Calculations on gaseous WF2Cl3 (name: trichlorodifluorotungsten) with G0W0@ωB97X-D3(BJ)//ωB97X-D3(BJ) (remark: not checked against measurements) yield an ionisation energy of occupied level 13, counted from the highest, degenerate levels grouped of 16.7 eV, an ionisation energy of occupied level 14, counted from the highest, degenerate levels grouped of 17.3 eV, an ionisation energy of occupied level 15, counted from the highest, degenerate levels grouped of 17.7 eV, an ionisation energy of occupied level 16, counted from the highest, degenerate levels grouped of 18.5 eV, an ionisation energy of occupied level 17, counted from the highest, degenerate levels grouped of 24.8 eV and an ionisation energy of occupied level 18, counted from the highest, degenerate levels grouped of 25.3 eV.
Calculations on gaseous Ta(NtBu)(NMe2) (name: (tert-butylimido)(dimethylamido)tantalum) with G0W0@ωB97X-D3(BJ)//ωB97X-D3(BJ) (remark: not checked against measurements) yield an ionisation energy of occupied level 13, counted from the highest, degenerate levels grouped of 15.6 eV, an ionisation energy of occupied level 14, counted from the highest, degenerate levels grouped of 15.9 eV, an ionisation energy of occupied level 15, counted from the highest, degenerate levels grouped of 16.2 eV, an ionisation energy of occupied level 16, counted from the highest, degenerate levels grouped of 17.4 eV, an ionisation energy of occupied level 17, counted from the highest, degenerate levels grouped of 20.4 eV and an ionisation energy of occupied level 18, counted from the highest, degenerate levels grouped of 22.1 eV.
With G0W0@ωB97X-D3(BJ)//ωB97X-D3(BJ), we obtain for gaseous SiCl(NMe2)2 (name: chlorobis(dimethylamido)silicon) (remark: not checked against measurements) an ionisation energy of occupied level 13, counted from the highest, degenerate levels grouped of 14.5 eV, an ionisation energy of occupied level 14, counted from the highest, degenerate levels grouped of 15.2 eV, an ionisation energy of occupied level 15, counted from the highest, degenerate levels grouped of 15.5 eV, an ionisation energy of occupied level 16, counted from the highest, degenerate levels grouped of 15.8 eV, an ionisation energy of occupied level 17, counted from the highest, degenerate levels grouped of 16.3 eV and an ionisation energy of occupied level 18, counted from the highest, degenerate levels grouped of 17.4 eV.
Calculations on gaseous HfCp(OMe)2 (name: (cyclopentadienyl)dimethoxohafnium) with G0W0@ωB97X-D3(BJ)//ωB97X-D3(BJ) (remark: not checked against measurements) yield an ionisation energy of occupied level 13, counted from the highest, degenerate levels grouped of 17.6 eV, an ionisation energy of occupied level 14, counted from the highest, degenerate levels grouped of 18.0 eV, an ionisation energy of occupied level 15, counted from the highest, degenerate levels grouped of 21.6 eV, an ionisation energy of occupied level 16, counted from the highest, degenerate levels grouped of 22.5 eV, an ionisation energy of occupied level 17, counted from the highest, degenerate levels grouped of 26.9 eV and an ionisation energy of occupied level 18, counted from the highest, degenerate levels grouped of 29.7 eV.